First-principles data

According to DFT-r2SCAN, a slab cut parallel to the (110) plane of MgZrPd₂ (approximately 9 Å thick, with Ga on the outermost Mg sites) has a WF of 3.9 eV.
According to SG4, monoclinic NbW₄Mo(100) (space group C2/m) (11.7 Å thick layer) has a WF of 4.2 eV.
According to HSE12, rhombohedral TaMo₆(112̄0) (space group R3̄) (17.6 Å thick layer) has a WF of 4.2 eV.
At the DFT-r2SCAN level, monoclinic Ag₂Zn₈Ga(100) (space group C2/m) (13.4 Å thick layer) shows a WF of 4.2 eV.
At the DFT-PBEsol level, the (100) surface of Ca2Ag (space group I4/mcm) (14.8 Å film) shows a WF of 2.6 eV.
At the r2SCAN+SOC level, hexagonal Ba₃SnN(112̄0) (space group P6₃/mmc) (11.3 Å thick layer) shows a WF of 2.2 eV.
According to DFT (LDA), tetragonal CuInSn(100) (space group P4/nmm) (4.5 Å thick layer) has a WF of 4.4 eV.
According to HISS, the (10-11) surface of PtAg2 (space group P-3m1) (6.9 Å film) has a WF of 4.5 eV.
According to DFT-PBEsol, rhombohedral Ag₄Cu₃Al(112̄0) (space group R3m) (5.6 Å thick layer) has a WF of 4.3 eV.
According to HISS, orthorhombic La₃Mn₂N₅(100) (space group Immm) (5.4 Å thick layer) (remark: not the ground state; doubtful: this k-mesh is coarse for a metal) has a WF of 3.1 eV.
According to DFT-PBEsol, cubic Ti₆Al₂C(111) (space group Fm3̄m) (9.4 Å thick layer) has a WF of 4.4 eV.
According to DFT-r2SCAN, monoclinic PtNiGe₂(010) (space group P2₁/m) (3.6 Å thick layer) has a WF of 5.1 eV.
According to DFT-r2SCAN, tetragonal FeCo₅Ga₄(110) (space group P4/mmm) (6.0 Å thick layer) (remark: doubtful) has a WF of 4.8 eV.
At the DFT-PBEsol level, the (10-10) surface of Nb2RuAl3 (space group P63/mmc) (4.5 Å film) (remark: doubtful) shows a WF of 4.0 eV.
According to DFT-PBEsol, the (11-20) surface of ZnSnSbBi (space group R3m) (6.8 Å film) has a WF of 4.7 eV.
At the DFT-HSE06 level, trigonal BaY₂S₃(101̄0) (space group P3̄m1) (10.3 Å thick layer) shows a WF of 3.6 eV.